{"formula": "La3PBr3", "sg": "#214", "xc": "r2SCAN", "ρ [g/cc]": 5.17, "energy relative to competing phases [meV/atom]": -22, "cohesive energy [eV atom⁻¹]": 4.73, "density of states at the Fermi energy [per eV per atom]": 0.49}
{"formula": "MgAl2Se2S2", "sg": "#166", "xc": "r2SCAN", "ρ [g/cc]": 3.09, "energy relative to competing phases [meV/atom]": -1, "cohesive energy [eV atom⁻¹]": 4.12}
{"formula": "Li2TmPd2", "sg": "#139", "xc": "r2SCAN", "ρ [g/cc]": 7.72, "energy relative to competing phases [meV/atom]": 0, "density of states at the Fermi energy [per eV per atom]": 0.37}
{"formula": "Y5NiS4", "sg": "#12", "xc": "r2SCAN", "ρ [g/cc]": 4.88, "energy relative to competing phases [meV/atom]": 22, "cohesive energy [eV atom⁻¹]": 5.59, "density of states at the Fermi energy [per eV per atom]": 0.50}
{"formula": "WAlB MAB phase", "xc": "r2SCAN", "ρ [g/cc]": 10.61, "energy relative to competing phases [meV/atom]": -22, "density of states at the Fermi energy [per eV per atom]": 0.19}
{"formula": "KTi4N5", "sg": "#166", "xc": "r2SCAN", "ρ [g/cc]": 4.62, "cohesive energy [eV atom⁻¹]": 5.97, "density of states at the Fermi energy [per eV per atom]": 0.22}
{"formula": "K2S2O6", "sg": "#150", "lab value": "density = 2.27 g/cm³ (hexagonal)", "xc": "r2SCAN", "ρ [g/cc]": 2.29, "energy relative to competing phases [meV/atom]": 26, "cohesive energy [eV atom⁻¹]": 4.22}
{"formula": "Ti8Ga4CN3", "sg": "#164", "xc": "r2SCAN", "ρ [g/cc]": 5.69, "energy relative to competing phases [meV/atom]": 2, "cohesive energy [eV atom⁻¹]": 5.63, "density of states at the Fermi energy [per eV per atom]": 0.41}
{"formula": "A15 Nb3Au", "xc": "r2SCAN+rVV10", "ρ [g/cc]": 11.22, "energy relative to competing phases [meV/atom]": 4, "cohesive energy [eV atom⁻¹]": 6.16, "density of states at the Fermi energy [per eV per atom]": 1.42}
{"formula": "Ta4N5", "sg": "I4/m", "xc": "r2SCAN+rVV10", "ρ [g/cc]": 13.20, "energy relative to competing phases [meV/atom]": 41, "cohesive energy [eV atom⁻¹]": 7.71, "density of states at the Fermi energy [per eV per atom]": 0.16}
{"formula": "NbCd7Sn8Sb8As8", "sg": "#1", "xc": "r2SCAN+rVV10", "ρ [g/cc]": 5.68, "energy relative to competing phases [meV/atom]": 99, "cohesive energy [eV atom⁻¹]": 2.89, "density of states at the Fermi energy [per eV per atom]": 0.13}
{"formula": "Ag2HgGeSeS3", "sg": "Pmn21", "xc": "r2SCAN+rVV10", "ρ [g/cc]": 5.90, "energy relative to competing phases [meV/atom]": 19, "cohesive energy [eV atom⁻¹]": 3.15}